DFT results

Formula	Space group	Case	Theory	Remark	Result
FeTi₂O₅	P1̄	N substitutional on O (next to 2 Fe and 2 Ti), 1 out of 20	DFT-HSE06	doubtful	calculated widest gap near the Fermi level 0.723 eV
ordered Sn₀.₁₈₇₅Si₀.₈₁₂₅	Cm	neutral Sn-on-Si antisite defect (site 3 of 13), calculated in a cell of 48 atoms	DFT-HSE06	-	calculated widest gap near the Fermi level 0.484 eV; calculated gap between filled and empty levels 0.484 eV